First-principles data

r²SCAN predicts that H at an interstitial site in glassy In–Ga–Zn–O (14.3 at.% In, 14.3 at.% Ga, 14.3 at.% Zn and 57.1 at.% O) (mean over sites) (remark: the same calculation in HSE06 failed its lab check; a learned potential made the glass; only 5 of 12 sites gave a value) has a (-/+) CTL above the VBM of 2.44 eV.